Fm-3m DyH2 (111) on P-3m1 SrZn2P2 (0001) / r²SCAN+rVV10 / minimum atom–atom distance between film and substrate: 1.85 Å / interface dipole Δ: -0.67 eV
P63/mmc Er (0001) on R-3 ZnSnF6 (01-12) / r²SCAN+rVV10 / minimum atom–atom distance between film and substrate: 2.10 Å / interface dipole Δ: -2.46 eV
Pm-3m YAg (110) on Pnma SrV2O6 (101) / r²SCAN+rVV10 / minimum atom–atom distance between film and substrate: 2.09 Å / interface dipole Δ: -0.61 eV
Pa-3 PdAs2 (111) on P63/mmc WS2 (0001) / r²SCAN+rVV10 / minimum atom–atom distance between film and substrate: 2.28 Å / interface dipole Δ: 0.15 eV
Fddd TiSi2 (111) on Pnma YScO3 (001) / r²SCAN+rVV10 / minimum atom–atom distance between film and substrate: 1.70 Å / interface dipole Δ: 1.55 eV
P4/mmm PdHg (101) on Pnnm PtO2 (110) / r²SCAN+rVV10 / minimum atom–atom distance between film and substrate: 2.07 Å / interface dipole Δ: -2.58 eV
Cmcm YGe (010) on R-3m CuAlO2 (01-12) / r²SCAN+rVV10 / minimum atom–atom distance between film and substrate: 2.23 Å / interface dipole Δ: -0.90 eV
Fddd TiGe2 (010) on Cmce Ba5Sb4 (201) / r²SCAN+rVV10 / minimum atom–atom distance between film and substrate: 2.79 Å / interface dipole Δ: 1.97 eV